formula  system  theory  remark  result
O-vacancy defect near the interface of an amorphous Al<sub>2</sub>O<sub>3</sub> film on amorphous SiO<sub>2</sub>  a-SiO<sub>2</sub> side, 0.5 Å from interface 1, local coordination 1 Al + 1 Si  HISS  one site in one model; a metastable level in HSE06; a lower state of another sort isn't counted; the same calculation in HSE06 missed its lab check  defect level (+2/+1) above E<sub>V</sub> of a-Al<sub>2</sub>O<sub>3</sub> 3.39 eV
Hf on Al's site near the interface of amorphous HfO2 on amorphous Al2O3  0.4 Å into the amorphous Al2O3 from interface 1, at a site bonded to 5 O  hybrid DFT (HSE06)  one site in one model; not converged with the cell's size; this method missed its lab check  defect level (0/-1) above E<sub>V</sub> of a-Al<sub>2</sub>O<sub>3</sub> 4.64 eV; E<sub>CBM</sub>(a-Al<sub>2</sub>O<sub>3</sub>) − ε(0/-1) 0.80 eV